First-principles data

| crystal | case | theory | remark | lattice thermal conductivity perpendicular to the c axis at room temperature [W/m-K] | c-axis lattice thermal conductivity κL at room temperature [W/m-K] |
|---|---|---|---|---|---|
| 4H-SiC | zinc at the silicon position, 4H phase, 1×10²⁰ cm⁻³ defects on Si h sites, charge state -2, without free-carrier scattering | PBEsol (partly with r2SCAN force constants) + T-matrix and Boltzmann transport | the same calculation in r2SCAN missed its lab check on dopants that give free carriers; the defect's scattering is probably a little low; from a small supercell, whose images affect the defect strongly | 199 | 177 |